MoWN2 [P3m1, no. 156], point defect In_{W} (site 1 of 2), 1 of 8 replaced by PBE → density of states N(E) averaged over approximately EF ± 0.4 eV 0.362 states/eV per atom
Si4C3Ge [Amm2, no. 38], point defect P_{Ge}, 1 of 4 replaced by r²SCAN → density of states N(E) averaged over approximately EF ± 0.4 eV 0.085 states/eV per atom
Ti3Ta3Al2C4 [P3m1], Hf substituting for Ti (site 3 of 3), 1 in 12 by PBEsol → density of states N(E) averaged over approximately EF ± 0.4 eV 0.335 states/eV per atom
Pt4S2Se5Te [Cm, no. 8] by PBE → density of states N(E) averaged over approximately EF ± 0.4 eV 0.238 states/eV per atom
Ta3Nb3C4N2 [Pm, no. 6] by r²SCAN → density of states N(E) averaged over approximately EF ± 0.4 eV 0.399 states/eV per atom
Ti3Hf2C2N3 [R3m, no. 160], neutral point defect Vac_{Ti} (site 3 of 3), 40-atom host supercell by LAK → density of states N(E) averaged over approximately EF ± 0.4 eV 0.291 states/eV per atom
ZrPtSSe3 [P3m1] by LDA → density of states N(E) averaged over approximately EF ± 0.4 eV 0.162 states/eV per atom
WIrO6 [P4/mmm, no. 123] by PBEsol → density of states N(E) averaged over approximately EF ± 0.4 eV 0.391 states/eV per atom